Relaxed structures from a DFT study of Na on Al's site in InAl3P4 (P-43m)

They can include metastable forms and reference structures, such as a clean host or a free molecule. Learned potentials proposed many of the starting structures, and made any amorphous part.

A periodic cell (Al17In6NaP24, charge +4), relaxed in DD-RSH-CAM:
48
Lattice="-5.5794 -5.5794 5.5794 -5.5794 5.5794 5.5794 -5.5794 0 -11.1589" pbc="T T T"
P -6.945 1.568 -7.151
Al -8.376 2.863 -5.674
Al -8.447 -2.707 -5.572
In -5.739 -0.13 -5.443
P -9.729 1.53 -4.154
P -9.811 -4.043 -4.094
P -7.17 -1.498 -4.034
P -11.223 -2.627 -2.947
Al -2.842 0.022 -2.857
Al -5.593 -2.789 -2.792
Al -8.451 0.046 -2.818
Al -5.653 2.783 -2.847
Al -11.206 2.882 -2.836
P -7.062 -4.095 -1.474
P -9.809 -1.481 -1.537
P -4.167 -1.4 -1.503
P -7.114 1.482 -1.498
P -9.762 4.181 -1.487
Na -9.799 -4.186 -1.363
P -12.645 1.557 -1.441
In -11.216 0.029 -0.053
In -5.601 0.076 -0.07
Al -8.437 2.816 -0.057
In -0.093 0.049 -0.007
Al -8.277 -2.676 0.08
P -9.75 -4.089 1.409
P -12.625 -1.465 1.359
P -1.506 -1.423 1.41
P -9.77 1.488 1.382
P -4.149 1.557 1.447
P -7.128 4.142 1.403
P -7.036 -1.302 1.46
Al -5.627 -2.683 2.729
Al -13.875 -0.064 2.698
Al -8.455 0.072 2.73
Al -2.761 0.089 2.686
Al -5.68 2.872 2.728
P -7.033 -4.092 4.031
P -9.811 -1.38 4.031
P -4.114 -1.395 4.06
P -7.154 1.518 4.084
Al -8.71 -3.024 5.205
In -5.428 0.27 5.318
Al -8.432 2.881 5.54
In -11.245 -0.006 5.573
P -9.802 1.542 6.946
Al -8.736 0.398 8.63
P -9.76 -1.406 9.656

A periodic cell (Al17In6NaP24, charge +3, net moment 1 μB), relaxed in DD-RSH-CAM with forces of up to 0.23 eV/Å left:
48
Lattice="-5.5794 -5.5794 5.5794 -5.5794 5.5794 5.5794 -5.5794 0 -11.1589" pbc="T T T"
P -6.948 1.556 -7.141
Al -8.425 2.818 -5.684
Al -8.477 -2.694 -5.617
In -5.751 -0.134 -5.447
P -9.81 1.465 -4.232
P -9.8 -4.043 -4.1
P -7.195 -1.508 -4.039
P -11.218 -2.613 -2.96
Al -8.48 0.079 -2.853
Al -11.18 2.861 -2.863
Al -5.594 -2.78 -2.804
Al -2.832 0.042 -2.848
Al -5.636 2.788 -2.849
P -7.06 -4.092 -1.48
P -9.788 -1.474 -1.54
P -4.166 -1.391 -1.51
P -7.115 1.486 -1.514
P -12.645 1.567 -1.465
P -9.756 4.19 -1.497
Na -9.802 -4.186 -1.369
In -11.229 0.025 -0.069
In -5.573 0.113 -0.069
Al -8.426 2.831 -0.062
In -0.094 0.052 -0.014
Al -8.261 -2.654 0.077
P -12.637 -1.491 1.337
P -9.74 -4.088 1.393
P -1.514 -1.421 1.42
P -9.772 1.492 1.365
P -4.111 1.59 1.434
P -7.112 4.144 1.418
P -7.012 -1.284 1.465
Al -13.864 -0.063 2.677
Al -8.435 0.112 2.742
Al -2.794 0.088 2.716
Al -5.584 -2.666 2.752
Al -5.653 2.849 2.752
P -7.024 -4.065 4.032
P -9.792 -1.37 4.018
P -4.178 -1.323 4.115
P -7.09 1.496 4.104
Al -8.57 -2.869 5.29
Al -8.405 2.87 5.506
In -5.807 -0.067 5.625
In -11.227 0.001 5.57
P -9.786 1.56 6.936
Al -8.643 0.338 8.521
P -9.746 -1.388 9.645

A periodic cell (Al17In6NaP24, charge +2), relaxed in DD-RSH-CAM:
48
Lattice="-5.5794 -5.5794 5.5794 -5.5794 5.5794 5.5794 -5.5794 0 -11.1589" pbc="T T T"
P -6.949 1.529 -7.114
Al -8.506 -2.692 -5.653
Al -8.492 2.767 -5.676
In -5.741 -0.147 -5.44
P -9.93 1.358 -4.285
P -9.79 -4.063 -4.097
P -7.209 -1.514 -4.057
P -11.194 -2.666 -2.903
Al -8.513 0.082 -2.875
Al -11.194 2.835 -2.895
Al -5.596 -2.765 -2.811
Al -2.801 0.073 -2.827
Al -5.625 2.799 -2.838
P -7.048 -4.097 -1.484
P -9.78 -1.479 -1.51
P -4.161 -1.37 -1.521
P -12.673 1.541 -1.506
P -7.121 1.483 -1.522
P -9.761 4.167 -1.513
Na -9.766 -4.212 -1.34
In -11.261 0.026 -0.073
In -5.527 0.164 -0.062
Al -8.415 2.842 -0.058
Al -8.237 -2.643 0.086
P -12.665 -1.523 1.324
P -9.729 -4.083 1.404
P -1.53 -1.401 1.414
P -9.784 1.498 1.351
P -4.039 1.662 1.388
P -7.088 4.152 1.431
P -6.981 -1.263 1.458
Al -13.862 -0.076 2.67
Al -8.433 0.131 2.74
Al -2.839 0.098 2.724
Al -5.561 -2.666 2.769
Al -5.616 2.827 2.752
P -9.765 -1.377 4.014
P -7.043 -3.999 4.069
P -7.06 1.492 4.098
P -4.249 -1.272 4.168
In -5.68 -5.517 5.537
Al -8.316 -2.542 5.461
Al -8.393 2.87 5.474
In -11.201 -0.004 5.555
In -6.15 -0.284 5.734
P -9.778 1.572 6.92
Al -8.546 0.233 8.357
P -9.731 -1.376 9.629

A periodic cell (Al17In6NaP24, charge +1, net moment 3 μB), relaxed in DD-RSH-CAM:
48
Lattice="-5.5794 -5.5794 5.5794 -5.5794 5.5794 5.5794 -5.5794 0 -11.1589" pbc="T T T"
P -7.333 1.179 -6.77
In -11.17 -5.558 -5.553
Al -8.319 -2.785 -5.581
In -11.125 0.034 -5.609
In -5.481 -0.032 -5.556
Al -8.463 2.815 -5.5
P -9.551 -4.201 -4.182
P -7.007 -1.456 -4.119
P -9.742 1.447 -4.066
Na -11.37 -2.765 -2.75
Al -8.291 0.046 -2.807
Al -2.778 -0.02 -2.792
Al -11.181 2.802 -2.772
P -7.006 -4.128 -1.463
P -4.109 -1.459 -1.458
P -12.606 1.453 -1.461
P -6.989 1.487 -1.46
P -9.675 4.11 -1.481
P -9.495 -1.351 -1.363
Al -8.293 -2.809 0.024
In -11.152 -0.007 -0.017
In -5.578 -0.012 -0.011
Al -8.354 2.787 -0.015
P -12.593 -1.477 1.431
P -9.694 1.466 1.439
P -7.032 4.122 1.443
P -9.658 -4.118 1.458
P -1.462 -1.456 1.459
P -7.025 -1.432 1.48
P -4.135 1.452 1.464
Al -11.142 -2.795 2.751
Al -5.631 -2.793 2.808
Al -2.886 -0.088 2.76
Al -13.887 -0.024 2.797
Al -8.371 0.019 2.779
Al -11.135 2.784 2.796
Al -5.591 2.801 2.778
P -7.056 -4.138 4.134
P -9.728 -1.439 4.067
P -7.045 1.477 4.112
P -4.139 4.122 4.13
P -4.162 -1.519 4.151
Al -8.464 -2.826 5.506
In -11.147 -0.008 5.575
Al -8.37 2.794 5.584
P -7.347 -1.203 6.795
P -9.754 1.508 7.031
Al -8.47 0.09 8.412

A periodic cell (Al17In6NaP24, charge -1, net moment 1 μB), relaxed in DD-RSH-CAM with forces of up to 0.11 eV/Å left:
48
Lattice="-5.5794 -5.5794 5.5794 -5.5794 5.5794 5.5794 -5.5794 0 -11.1589" pbc="T T T"
P -7.066 -1.45 -9.669
P -7.177 1.359 -6.964
Al -8.28 -2.769 -5.628
In -5.615 0.011 -5.608
Al -8.419 2.722 -5.589
P -9.422 -4.333 -4.316
P -7.002 -1.466 -4.107
P -9.737 1.435 -4.103
Na -11.114 -2.831 -2.859
Al -8.308 0.039 -2.796
Al -2.798 -0.007 -2.795
Al -11.153 2.788 -2.799
P -4.128 -1.458 -1.454
P -12.59 1.434 -1.5
P -6.99 1.502 -1.478
P -9.699 4.126 -1.462
P -7.009 -4.143 -1.447
P -9.476 -1.372 -1.371
In -11.133 -0.042 -0.055
Al -8.299 -2.789 0.033
In -5.592 0.004 -0.001
In -0.051 -0.019 -0.002
Al -8.368 2.79 -0.017
P -9.682 -4.142 1.423
P -12.593 -1.513 1.394
P -9.713 1.459 1.437
P -7.042 4.133 1.438
P -7.01 -1.448 1.501
P -4.138 1.455 1.456
Al -11.126 -2.789 2.734
Al -5.606 -2.798 2.835
Al -13.847 -0.081 2.803
Al -8.367 0.025 2.779
Al -2.853 -0.018 2.849
Al -11.151 2.778 2.795
Al -5.594 2.798 2.772
P -7.081 -4.126 4.139
P -9.719 -1.448 4.06
P -7.046 1.492 4.106
P -4.138 4.122 4.112
P -4.17 -1.494 4.163
Al -8.424 -2.744 5.565
In -11.126 -0.014 5.575
In -5.644 -0.005 5.592
Al -8.375 2.797 5.59
P -7.201 -1.367 6.94
P -9.749 1.499 7.044
Al -8.411 0.018 8.321

A periodic cell (Al17In6NaP24, charge -2), relaxed in DD-RSH-CAM:
48
Lattice="-5.5794 -5.5794 5.5794 -5.5794 5.5794 5.5794 -5.5794 0 -11.1589" pbc="T T T"
Al -8.427 -0.044 -8.306
P -9.735 -1.519 -6.984
P -7.194 1.339 -6.949
Al -8.325 -2.854 -5.574
In -5.624 -0.012 -5.595
Al -8.418 2.725 -5.58
P -9.553 -4.234 -4.202
P -7.025 -1.482 -4.089
P -9.732 1.442 -4.083
Na -11.168 -2.759 -2.787
Al -5.587 -2.793 -2.758
Al -8.321 0.03 -2.752
Al -2.792 0 -2.79
Al -11.161 2.792 -2.789
P -7.044 -4.14 -1.451
P -12.59 1.444 -1.495
P -6.981 1.516 -1.467
P -9.691 4.138 -1.469
P -4.124 -1.45 -1.441
P -9.52 -1.345 -1.353
Al -8.325 -2.745 0.021
In -16.694 -0.01 0.015
In -11.123 -0.009 -0.023
In -5.597 0.006 0.008
Al -8.375 2.799 -0.015
P -9.675 -4.148 1.418
P -12.584 -1.515 1.401
P -7.036 4.134 1.44
P -7.015 -1.443 1.517
P -1.47 -1.441 1.47
P -4.121 1.442 1.453
P -9.713 1.492 1.469
Al -11.125 -2.793 2.725
Al -13.896 -0.044 2.725
Al -8.371 0.038 2.791
Al -5.576 2.791 2.76
Al -5.618 -2.793 2.854
P -9.726 -1.447 4.062
P -7.029 1.495 4.109
P -4.134 4.098 4.092
P -7.065 -4.148 4.161
Al -8.416 -2.747 5.559
In -11.14 0.007 5.568
In -5.614 -0.008 5.594
Al -8.366 2.799 5.597
P -7.22 -1.34 6.925
P -9.759 1.514 7.05
Al -8.417 0.029 8.331

A periodic cell (Al17In6NaP24, charge -1, net moment 1 μB), relaxed in DD-RSH-CAM:
48
Lattice="-5.5794 -5.5794 5.5794 -5.5794 5.5794 5.5794 -5.5794 0 -11.1589" pbc="T T T"
P -7.08 -1.446 -9.653
Al -8.443 -0.011 -8.292
P -7.178 1.374 -6.962
Al -8.271 -2.744 -5.63
In -5.626 0.024 -5.588
Al -8.417 2.731 -5.572
P -9.38 -4.389 -4.373
P -7.014 -1.456 -4.084
P -9.737 1.448 -4.084
Na -11.094 -2.89 -2.911
Al -8.33 0.039 -2.757
Al -2.812 0.005 -2.783
Al -11.158 2.797 -2.786
P -12.588 1.439 -1.484
P -7.001 1.514 -1.459
P -7.025 -4.125 -1.432
P -9.525 -1.403 -1.402
P -4.139 -1.447 -1.439
P -9.71 4.137 -1.445
Al -8.328 -2.755 0.036
In -11.111 -0.04 -0.05
In -5.604 0.015 0.015
In -0.077 -0.031 -0.01
Al -8.376 2.802 0.002
P -9.691 -4.129 1.438
P -12.588 -1.5 1.402
P -7.025 -1.436 1.515
P -9.717 1.47 1.454
P -4.143 1.46 1.473
P -7.049 4.141 1.459
Al -11.137 -2.784 2.75
Al -5.623 -2.788 2.846
Al -13.841 -0.086 2.827
Al -8.378 0.037 2.799
Al -11.158 2.783 2.807
Al -5.595 2.806 2.785
P -9.734 -1.437 4.078
P -7.049 1.503 4.122
P -4.134 4.126 4.123
P -7.098 -4.112 4.154
P -4.186 -1.486 4.176
Al -8.438 -2.729 5.584
In -11.144 0 5.592
In -5.646 0.01 5.614
Al -8.387 2.804 5.602
P -7.2 -1.365 6.962
P -9.759 1.51 7.059
Al -8.414 0.031 8.335

A periodic cell (Al17In6NaP24), relaxed in DD-RSH-CAM:
48
Lattice="-5.5794 -5.5794 5.5794 -5.5794 5.5794 5.5794 -5.5794 0 -11.1589" pbc="T T T"
P -7.059 -1.423 -9.673
P -9.745 -1.486 -6.984
P -7.276 1.367 -6.903
Al -8.28 -2.764 -5.608
In -5.592 0.052 -5.606
In -11.179 -5.531 -5.536
Al -8.471 2.813 -5.545
P -9.462 -4.23 -4.256
P -6.996 -1.437 -4.112
P -9.758 1.444 -4.082
Na -11.145 -2.775 -2.766
Al -5.576 -2.788 -2.774
Al -2.802 -0.011 -2.78
Al -8.298 0.061 -2.798
Al -11.169 2.825 -2.784
P -12.579 1.441 -1.49
P -7.007 1.521 -1.463
P -9.708 4.155 -1.463
P -7.005 -4.129 -1.433
P -4.135 -1.453 -1.439
P -9.446 -1.325 -1.314
In -11.146 -0.026 -0.025
In -5.617 0.003 -0.008
Al -8.383 2.812 -0.009
Al -8.285 -2.797 0.06
P -9.679 -4.131 1.447
P -12.601 -1.485 1.426
P -7.015 -1.436 1.516
P -9.702 1.469 1.458
P -4.174 1.452 1.458
P -7.049 4.127 1.458
Al -11.135 -2.788 2.748
Al -13.873 -0.025 2.804
Al -8.381 0.01 2.8
Al -2.885 -0.021 2.81
Al -5.61 2.792 2.798
Al -5.621 -2.79 2.851
P -9.739 -1.441 4.087
P -7.062 1.469 4.143
P -4.181 4.145 4.126
P -7.084 -4.128 4.15
Al -8.466 -2.792 5.55
In -11.136 -0.003 5.608
In -5.625 -0.028 5.623
Al -8.381 2.813 5.608
P -7.284 -1.355 6.934
P -9.752 1.518 7.061
Al -8.453 0.053 8.376

A periodic cell (Al17In6NaP24, net moment 2 μB), relaxed in DD-RSH-CAM:
48
Lattice="-5.5794 -5.5794 5.5794 -5.5794 5.5794 5.5794 -5.5794 0 -11.1589" pbc="T T T"
P -7.055 -1.445 -9.671
Al -8.403 -0.025 -8.305
P -9.71 -1.529 -7
P -7.156 1.438 -7.014
Al -8.332 -2.849 -5.55
In -11.11 0.005 -5.603
In -5.62 0.029 -5.647
Al -8.423 2.729 -5.581
In -11.133 -5.545 -5.489
P -9.604 -4.133 -4.113
P -6.993 -1.469 -4.132
P -9.737 1.444 -4.074
Al -5.579 -2.791 -2.771
Na -11.19 -2.474 -2.785
Al -2.798 -0.021 -2.781
Al -8.251 0.062 -2.842
Al -11.171 2.805 -2.777
P -7.022 -4.152 -1.462
P -12.602 1.442 -1.48
P -6.989 1.496 -1.452
P -9.7 4.13 -1.468
P -4.122 -1.47 -1.442
P -9.36 -1.202 -1.186
In -11.217 0.001 0.038
In -5.586 -0.014 0.005
Al -8.379 2.8 -0.019
Al -8.269 -2.859 0.079
P -9.698 -4.163 1.439
P -12.628 -1.522 1.44
P -7.018 -1.442 1.51
P -4.153 1.427 1.486
P -9.701 1.466 1.457
P -7.049 4.111 1.459
Al -11.134 -2.798 2.743
Al -13.933 -0.022 2.751
Al -8.377 0.013 2.798
Al -5.598 2.792 2.792
Al -5.627 -2.797 2.853
P -9.737 -1.446 4.082
P -7.055 1.467 4.142
P -7.058 -4.163 4.16
P -4.179 4.111 4.156
Al -8.49 -2.861 5.518
In -11.163 -0.015 5.588
Al -8.375 2.802 5.619
P -7.407 -1.185 6.768
P -9.769 1.499 7.05
Al -8.508 0.067 8.44
